According to r²SCAN molecular dynamics, one impact of a neutral 56 eV Ar atom on C(0001) (graphite) (incident along the normal, aimed at a point 0.1 Å from the middle of the widest gap between the top atoms, on a line that passes 1.32 Å from C at the top and 1.36 Å from C at the top, slab at 0 K) (remark: not checked against measurements; the total energy wasn't well conserved; one trajectory, not a mean) has an outgoing kinetic energy of the scattered argon projectile of 7.64 eV and an E_f/Ei of the scattered Ar of 13.6 %.